r2SCAN predicts that MgTa2Ir2 (P4/mbm) has a calculated E_g (with SOC) of 0.00 eV.
HSE06 gives Ge5SbTe7 (Cm) a calculated E_g (with SOC) of 0.00 eV.